First-principles data

1. CuPt<sub>4</sub>Sb<sub>3</sub> (P6<sub>3</sub>/mmc): r2SCAN+rVV10 V/N 18.8 Å³/atom
2. WFeBa<sub>3</sub>N<sub>5</sub> (Pnnm): r2SCAN magnetic moment 0.00 μB/atom
3. MgBaO<sub>2</sub> (Pnma): r2SCAN bulk modulus K 76 GPa
4. Zr<sub>2</sub>HfN<sub>4</sub> (Pnma): r2SCAN density 7.93 g/cm^3, E<sub>compound</sub> − E<sub>competing</sub> phases 29 meV/atom, atomization energy per atom 7.07 eV/atom
5. Al<sub>3</sub>Ni<sub>4</sub>Sc (R-3m): r2SCAN+DMFT at 600 K with a fixed double counting, paramagnetic DMFT bandgap E<sub>g</sub> in the PM phase 0.0 eV, m*/m<sub>band</sub> (DMFT) 1.14, Sommerfeld coefficient γ per formula unit from DMFT 7.8 mJ/(mol K²), maximum root-mean-square z component of the instantaneous local moment in DMFT 0.95 μ_B, max. long-lived local moment m<sub>z</sub> (DMFT, PM phase) 0.05 μ_B
6. Y2ThFeC3 (P4/mmm), (001) surface: r2SCAN γ<sub>surf</sub> 1.01 J m-2
7. MAX-phase GaZr<sub>2</sub>C, (10-11) slab: r2SCAN γ<sub>surf</sub> 1.94 J m-2
8. Fe<sub>3</sub>Bi<sub>2</sub>O<sub>7</sub> (P2<sub>1</sub>): HSE06 theoretical energy gap 2.16 eV